DFT results

[rev-vdW-DF2] As₂OSeS (C2/m, #12) (remark: doubtful: the cell and its end members may not have kept one structure): alloy formation enthalpy from the C2/m parent compounds As₂OS₂ and As₂OSe₂ = -3.638 meV atom⁻¹
[DFT-LDA] As₄O₂SeS₃ (Cm, #8) (remark: doubtful: it includes the strain energy of another functional's geometry): alloy formation enthalpy from the C2/m parent compounds As₂OS₂ and As₂OSe₂ = 5.837 meV atom⁻¹